Calculated properties

[transition-state theory on r2SCAN+rVV10 with PBEsol's prefactor] a single Cu adatom at a close-packed step of Nb(110) (remark: this method missed its lab check on barriers; the program warned about an electronic state; the slab's magnetism may be an artefact): per-path rate constant for hopping along the foot of the step at 25 °C = 4e+06 s⁻¹, per-path rate constant for hopping along the foot of the step at 100 °C = 5.8e+07 s⁻¹, per-path rate constant for hopping along the foot of the step at 250 °C = 1.2e+09 s⁻¹, per-path rate constant for hopping along the foot of the step at 400 °C = 6.7e+09 s⁻¹
[transition-state theory on PBEsol with r2SCAN+rVV10's prefactor] isolated W adatom at the B-type step (triangular microfacet) on Ir(111) (remark: the same calculation in r2SCAN+rVV10 missed its lab check on barriers; the adatom is metastable, as it's lower once it enters or rearranges the surface; the prefactor is assumed, and may be tenfold off): per-path rate constant for hopping along the foot of the step at 25 °C = 3.4e-06 s⁻¹, per-path rate constant for hopping along the foot of the step at 100 °C = 0.014 s⁻¹, per-path rate constant for hopping along the foot of the step at 250 °C = 180 s⁻¹, per-path rate constant for hopping along the foot of the step at 400 °C = 34000 s⁻¹
[transition-state theory on RPBE with PBEsol's prefactor] isolated Pt adatom on Pd(111) at an A step (square microfacet) (remark: the same calculation in r2SCAN+rVV10 missed its lab check on barriers; the adatom is metastable, as it's lower once it enters or rearranges the surface; the slab's magnetism may be an artefact): per-path rate constant for hopping along the foot of the step at 25 °C = 1400 s⁻¹, per-path rate constant for hopping along the foot of the step at 100 °C = 100000 s⁻¹, per-path rate constant for hopping along the foot of the step at 250 °C = 1.4e+07 s⁻¹, per-path rate constant for hopping along the foot of the step at 400 °C = 2.1e+08 s⁻¹
[transition-state theory on r2SCAN+rVV10 with PBEsol's prefactor] a single Al adatom at a close-packed step of Ta(110) (remark: this method missed its lab check on barriers; the slab's magnetism may be an artefact): per-path rate constant for hopping along the foot of the step at 25 °C = 860000 s⁻¹, per-path rate constant for hopping along the foot of the step at 100 °C = 1.9e+07 s⁻¹, per-path rate constant for hopping along the foot of the step at 250 °C = 6.5e+08 s⁻¹, per-path rate constant for hopping along the foot of the step at 400 °C = 4.6e+09 s⁻¹
[transition-state theory on r2SCAN+rVV10] isolated Pt adatom on Os(0001) at an A step (square microfacet) (remark: this method missed its lab check on barriers): per-path rate constant for hopping along the foot of the step at 25 °C = 0.00011 s⁻¹, per-path rate constant for hopping along the foot of the step at 100 °C = 0.25 s⁻¹, per-path rate constant for hopping along the foot of the step at 250 °C = 1600 s⁻¹, per-path rate constant for hopping along the foot of the step at 400 °C = 200000 s⁻¹
[transition-state theory on r2SCAN+rVV10 with PBEsol's prefactor] isolated Mg adatom on Ti(0001) at an A step (square microfacet) (remark: this method missed its lab check on barriers; only a scale, as the barrier is under 3 kT): per-path rate constant for hopping along the foot of the step at 400 °C = 1.5e+11 s⁻¹
[transition-state theory on r2SCAN+rVV10 with PBEsol's prefactor] isolated Ta adatom at the B-type step (triangular microfacet) on Hf(0001) (remark: this method missed its lab check on barriers; the adatom is metastable, as it's lower once it enters or rearranges the surface; the slab's magnetism may be an artefact): per-path rate constant for hopping along the foot of the step at 25 °C = 6e+09 s⁻¹, per-path rate constant for hopping along the foot of the step at 100 °C = 1.9e+10 s⁻¹, per-path rate constant for hopping along the foot of the step at 250 °C = 7.2e+10 s⁻¹
[transition-state theory on r2SCAN+rVV10 with PBEsol's prefactor] single Ru adatom at an A step (with a square microfacet), with W in every third site of its edge, of Ru(0001) (remark: this method missed its lab check on barriers; the slab's magnetism may be an artefact; the added element's arrangement is assumed): per-path rate constant for hopping along the foot of the step at 25 °C = 3.1e-07 s⁻¹, per-path rate constant for hopping along the foot of the step at 100 °C = 0.0023 s⁻¹, per-path rate constant for hopping along the foot of the step at 250 °C = 60 s⁻¹, per-path rate constant for hopping along the foot of the step at 400 °C = 17000 s⁻¹
[transition-state theory on r2SCAN+rVV10] isolated Cr adatom at a close-packed step edge of Cu(100) (remark: this method missed its lab check on barriers): per-path rate constant for hopping along the foot of the step at 25 °C = 2.1e+08 s⁻¹, per-path rate constant for hopping along the foot of the step at 100 °C = 1.4e+09 s⁻¹, per-path rate constant for hopping along the foot of the step at 250 °C = 1.3e+10 s⁻¹, per-path rate constant for hopping along the foot of the step at 400 °C = 4.3e+10 s⁻¹
[transition-state theory on PBEsol with r2SCAN+rVV10's prefactor] a single In adatom at a close-packed step of Al(100) (remark: the same calculation in r2SCAN+rVV10 missed its lab check on barriers): per-path rate constant for hopping along the foot of the step at 25 °C = 5.7e+09 s⁻¹, per-path rate constant for hopping along the foot of the step at 100 °C = 1.8e+10 s⁻¹, per-path rate constant for hopping along the foot of the step at 250 °C = 6.6e+10 s⁻¹
[transition-state theory on PBEsol with r2SCAN+rVV10's prefactor] isolated Ag adatom at the B-type step (triangular microfacet) on Zn(0001) (remark: the same calculation in r2SCAN+rVV10 missed its lab check on barriers): per-path rate constant for hopping along the foot of the step at 25 °C = 1.2e+07 s⁻¹, per-path rate constant for hopping along the foot of the step at 100 °C = 1.3e+08 s⁻¹, per-path rate constant for hopping along the foot of the step at 250 °C = 2e+09 s⁻¹, per-path rate constant for hopping along the foot of the step at 400 °C = 9.2e+09 s⁻¹
[transition-state theory on PBEsol with r2SCAN+rVV10's prefactor] isolated W adatom on Ag(111) at an A step (square microfacet) (remark: the same calculation in r2SCAN+rVV10 missed its lab check on barriers; the adatom is metastable, as it's lower once it enters or rearranges the surface): per-path rate constant for hopping along the foot of the step at 25 °C = 11000 s⁻¹, per-path rate constant for hopping along the foot of the step at 100 °C = 500000 s⁻¹, per-path rate constant for hopping along the foot of the step at 250 °C = 4e+07 s⁻¹, per-path rate constant for hopping along the foot of the step at 400 °C = 4.6e+08 s⁻¹
[transition-state theory on r2SCAN+rVV10 with RPBE's prefactor] isolated Ru adatom at a close-packed step edge of Ni(100) (remark: this method missed its lab check on barriers; the adatom is metastable, as it's lower once it enters or rearranges the surface): per-path rate constant for hopping along the foot of the step at 25 °C = 19000 s⁻¹, per-path rate constant for hopping along the foot of the step at 100 °C = 860000 s⁻¹, per-path rate constant for hopping along the foot of the step at 250 °C = 6.7e+07 s⁻¹, per-path rate constant for hopping along the foot of the step at 400 °C = 7.5e+08 s⁻¹